compound; space group; system; measured; method; result
BaTiO3; Amm2; -; BaTiO3 (tetragonal, P4mm): smallest direct gap 3.05 eV (single crystal, 298 K, from k^2 extrapolation, optical absorption edge); HSE; theoretical Eg (direct) 3.990 eV
LaI3; P6_3/m; -; -; GGA-PBE; "lowest q = 0 optical phonon frequency ν_opt (minus sign if imaginary) 39.51 cm⁻¹; average ε∞ 5.388; direction-averaged n(0) 2.321; linear birefringence (e-ray index minus o-ray index) 0.134"
Pb2SeTe; Pmc2_1; -; -; MACE-MPA-0 (machine-learned potential); cell volume per atom 33.7 Å3/atom
Al4NPAs2; Cm; -1.5% biaxial strain in the (001) plane; -; GGA-PBEsol; "elastic strain energy 3.566 meV per atom; average in-plane stress (tensile positive) -2.094 GPa"